Calculated properties

r²SCAN gives Ba<sub>2</sub>O(SO<sub>4</sub>) (C2/m, monoclinic) an electron effective mass m<sub>n</sub>* (density of states) of 0.56 m₀, an effective density of states at the conduction band edge at 300 K of 1e+19 cm⁻³, a gap to the next-higher conduction band of 0.95 eV, an effective hole mass of 3.4 m₀, a hole DOS effective mass of 9.3 m₀ and a N<sub>V</sub> (300 K) of 7.2e+20 cm⁻³.

r2SCAN+U gives Tl<sub>2</sub>PbUBr<sub>8</sub> (P-1, triclinic) an electron effective mass m<sub>n</sub>* (density of states) of 10 m₀, an effective density of states at the conduction band edge at 300 K of 8.1e+20 cm⁻³, an energy offset of the next same-spin conduction band of 0.07 eV, an energy of the opposite-spin conduction band minimum above the CBM of 0.96 eV, an effective hole mass of 2.9 m₀ and a hole DOS effective mass of 3.7 m₀.

r²SCAN gives RbV5S8 (Cm) an electron effective mass m<sub>n</sub>* (density of states) of 2.1 m₀, an effective density of states at the conduction band edge at 300 K of 7.8e+19 cm⁻³, an energy offset of the next same-spin conduction band of 0.10 eV, an energy of the opposite-spin conduction band minimum above the CBM of 0.23 eV, an effective hole mass of 1.7 m₀ and a hole DOS effective mass of 1.2 m₀.

r²SCAN predicts that RbNaReH<sub>9</sub> (Pnma, orthorhombic) has an electron effective mass m<sub>n</sub>* (density of states) of 5.8 m₀, an effective density of states at the conduction band edge at 300 K of 3.5e+20 cm⁻³, a gap to the next-higher conduction band of 0.00 eV, an effective hole mass of 6.9 m₀, a hole DOS effective mass of 10 m₀ and a N<sub>V</sub> (300 K) of 8.1e+20 cm⁻³.

r²SCAN predicts that Rb3PuV2O8 (P-3m1) has an electron effective mass m<sub>n</sub>* (density of states) of 3.3 m₀, an effective density of states at the conduction band edge at 300 K of 1.5e+20 cm⁻³, an energy offset of the next same-spin conduction band of 0.00 eV, an energy of the opposite-spin conduction band minimum above the CBM of 0.25 eV, a hole DOS effective mass of 22 m₀ and a N<sub>V</sub> (300 K) of 2.6e+21 cm⁻³.

r2SCAN+U gives TlMnAlF<sub>6</sub> (P312, trigonal) an electron effective mass m<sub>n</sub>* (density of states) of 1.5 m₀, an effective density of states at the conduction band edge at 300 K of 4.4e+19 cm⁻³, an energy offset of the next same-spin conduction band of 1.20 eV, an energy of the opposite-spin conduction band minimum above the CBM of 0.05 eV, an effective hole mass of 12 m₀ and a hole DOS effective mass of 8.1 m₀.

r2SCAN+rVV10 predicts that K<sub>3</sub>CeHo<sub>2</sub>S<sub>6</sub> (C2/m, monoclinic) has an electron effective mass m<sub>n</sub>* (density of states) of 1.1 m₀, an effective density of states at the conduction band edge at 300 K of 2.8e+19 cm⁻³, an energy offset of the next same-spin conduction band of 0.16 eV, an energy of the opposite-spin conduction band minimum above the CBM of 0.07 eV, a hole DOS effective mass of 21 m₀ and a N<sub>V</sub> (300 K) of 2.4e+21 cm⁻³.

r²SCAN predicts that ZnAlPS (R3m) has an electron effective mass m<sub>n</sub>* (density of states) of 0.88 m₀, an effective density of states at the conduction band edge at 300 K of 2.1e+19 cm⁻³, a gap to the next-higher conduction band of 0.75 eV, an effective hole mass of 0.60 m₀, a hole DOS effective mass of 1.5 m₀ and a N<sub>V</sub> (300 K) of 4.4e+19 cm⁻³.

r²SCAN predicts that HfZr<sub>2</sub>Au<sub>4</sub>Sn<sub>4</sub> (I-42m, tetragonal) has an electron effective mass m<sub>n</sub>* (density of states) of 1.3 m₀, an effective density of states at the conduction band edge at 300 K of 3.9e+19 cm⁻³, a gap to the next-higher conduction band of 0.00 eV, an effective hole mass of 0.53 m₀, a hole DOS effective mass of 1.5 m₀ and a N<sub>V</sub> (300 K) of 4.8e+19 cm⁻³.

r2SCAN+rVV10 predicts that CsCaBi (P4/nmm) has an electron effective mass m<sub>n</sub>* (density of states) of 0.19 m₀, an effective density of states at the conduction band edge at 300 K of 2.1e+18 cm⁻³, a gap to the next-higher conduction band of 0.35 eV, an effective hole mass of 3.0 m₀, a hole DOS effective mass of 7.8 m₀ and a N<sub>V</sub> (300 K) of 5.4e+20 cm⁻³.

r2SCAN+U predicts that BiMnO(PO<sub>4</sub>) (P2<sub>1</sub>/c, monoclinic) has an electron effective mass m<sub>n</sub>* (density of states) of 1.5 m₀, an effective density of states at the conduction band edge at 300 K of 4.4e+19 cm⁻³, an energy offset of the next same-spin conduction band of 0.02 eV, a hole DOS effective mass of 24 m₀, a N<sub>V</sub> (300 K) of 2.9e+21 cm⁻³ and an E(VB) − E(VB−1) in the spin channel of the valence-band maximum of 0.00 eV.

r²SCAN gives Na<sub>4</sub>BiPu<sub>3</sub>S<sub>8</sub> (R-3m, rhombohedral) an electron effective mass m<sub>n</sub>* (density of states) of 15 m₀, an effective density of states at the conduction band edge at 300 K of 1.4e+21 cm⁻³, an energy offset of the next same-spin conduction band of 0.00 eV, an energy of the opposite-spin conduction band minimum above the CBM of 0.62 eV, a hole DOS effective mass of 23 m₀ and a N<sub>V</sub> (300 K) of 2.8e+21 cm⁻³.

r2SCAN+rVV10 predicts that Ca<sub>3</sub>BiI<sub>3</sub> (Pm-3m, cubic) has an electron effective mass m<sub>n</sub>* (density of states) of 1.1 m₀, an effective density of states at the conduction band edge at 300 K of 2.9e+19 cm⁻³, a gap to the next-higher conduction band of 0.00 eV, an effective hole mass of 0.45 m₀, a hole DOS effective mass of 0.84 m₀ and a N<sub>V</sub> (300 K) of 1.9e+19 cm⁻³.

r2SCAN+rVV10 predicts that Ba<sub>2</sub>Ge<sub>2</sub>Te<sub>5</sub> (Pna2<sub>1</sub>, orthorhombic) has an electron effective mass m<sub>n</sub>* (density of states) of 0.88 m₀, an effective density of states at the conduction band edge at 300 K of 2.1e+19 cm⁻³, a gap to the next-higher conduction band of 0.00 eV, an effective hole mass of 1.3 m₀, a hole DOS effective mass of 1.8 m₀ and a N<sub>V</sub> (300 K) of 6.3e+19 cm⁻³.

r²SCAN predicts that CaMgOS (Pca21) has an electron effective mass m<sub>n</sub>* (density of states) of 1.1 m₀, an effective density of states at the conduction band edge at 300 K of 2.7e+19 cm⁻³, a gap to the next-higher conduction band of 0.36 eV, an effective hole mass of 1.1 m₀, a hole DOS effective mass of 2.4 m₀ and a N<sub>V</sub> (300 K) of 9.1e+19 cm⁻³.

r2SCAN+rVV10 predicts that Li<sub>2</sub>SnI<sub>6</sub> (P-31m, trigonal) has an electron effective mass m<sub>n</sub>* (density of states) of 0.81 m₀, an effective density of states at the conduction band edge at 300 K of 1.8e+19 cm⁻³, a gap to the next-higher conduction band of 3.74 eV, an effective hole mass of 1.4 m₀, a hole DOS effective mass of 5.9 m₀ and a N<sub>V</sub> (300 K) of 3.6e+20 cm⁻³.

r2SCAN+rVV10 predicts that Cs<sub>2</sub>AgGaCl<sub>6</sub> (Fm-3m, cubic) has an electron effective mass m<sub>n</sub>* (density of states) of 0.29 m₀, an effective density of states at the conduction band edge at 300 K of 4e+18 cm⁻³, a gap to the next-higher conduction band of 4.39 eV, an effective hole mass of 0.88 m₀, a hole DOS effective mass of 5.4 m₀ and a N<sub>V</sub> (300 K) of 3.2e+20 cm⁻³.

r2SCAN+rVV10 gives Tl<sub>3</sub>La<sub>3</sub>NpS<sub>8</sub> (R-3m, rhombohedral) an electron effective mass m<sub>n</sub>* (density of states) of 8.1 m₀, an effective density of states at the conduction band edge at 300 K of 5.8e+20 cm⁻³, an energy offset of the next same-spin conduction band of 0.00 eV, an effective hole mass of 0.88 m₀, a hole DOS effective mass of 1.6 m₀ and a N<sub>V</sub> (300 K) of 4.9e+19 cm⁻³.

r2SCAN+U predicts that Ba3NiOs2O9 (P-3m1) has an electron effective mass m<sub>n</sub>* (density of states) of 9.0 m₀, an effective density of states at the conduction band edge at 300 K of 6.8e+20 cm⁻³, an energy offset of the next same-spin conduction band of 0.00 eV, an effective hole mass of 3.3 m₀, a hole DOS effective mass of 10 m₀ and a N<sub>V</sub> (300 K) of 8.3e+20 cm⁻³.

r²SCAN gives SbP<sub>4</sub>O<sub>12</sub> (C2/c, monoclinic) an electron effective mass m<sub>n</sub>* (density of states) of 8.7 m₀, an effective density of states at the conduction band edge at 300 K of 6.4e+20 cm⁻³, an energy offset of the next same-spin conduction band of 0.00 eV, an effective hole mass of 30 m₀, a hole DOS effective mass of 17 m₀ and a N<sub>V</sub> (300 K) of 1.8e+21 cm⁻³.

r2SCAN+rVV10 predicts that Ba6As3N (R-3) has an electron effective mass m<sub>n</sub>* (density of states) of 0.30 m₀, an effective density of states at the conduction band edge at 300 K of 4.2e+18 cm⁻³, a gap to the next-higher conduction band of 0.46 eV, an effective hole mass of 12 m₀, a hole DOS effective mass of 11 m₀ and a N<sub>V</sub> (300 K) of 8.8e+20 cm⁻³.

r2SCAN+rVV10 gives Ba<sub>2</sub>MgSnS<sub>5</sub> (Cmc2<sub>1</sub>, orthorhombic) an electron effective mass m<sub>n</sub>* (density of states) of 0.32 m₀, an effective density of states at the conduction band edge at 300 K of 4.5e+18 cm⁻³, a gap to the next-higher conduction band of 0.70 eV, an effective hole mass of 2.8 m₀, a hole DOS effective mass of 2.8 m₀ and a N<sub>V</sub> (300 K) of 1.2e+20 cm⁻³.

r2SCAN+rVV10 predicts that C<sub>16</sub>H<sub>14</sub>N<sub>2</sub>S<sub>3</sub> (P-1, triclinic) has an electron effective mass m<sub>n</sub>* (density of states) of 6.3 m₀, an effective density of states at the conduction band edge at 300 K of 4e+20 cm⁻³, a gap to the next-higher conduction band of 0.00 eV, an effective hole mass of 12 m₀, a hole DOS effective mass of 10 m₀ and a N<sub>V</sub> (300 K) of 8.1e+20 cm⁻³.

r2SCAN+rVV10 gives (C<sub>4</sub>H<sub>6</sub>O<sub>2</sub>N<sub>2</sub>)(C<sub>2</sub>H<sub>2</sub>O<sub>4</sub>)·2H<sub>2</sub>O (P-1, triclinic) an electron effective mass m<sub>n</sub>* (density of states) of 11 m₀, an effective density of states at the conduction band edge at 300 K of 8.8e+20 cm⁻³, a gap to the next-higher conduction band of 0.85 eV, an effective hole mass of 15 m₀, a hole DOS effective mass of 16 m₀ and a N<sub>V</sub> (300 K) of 1.7e+21 cm⁻³.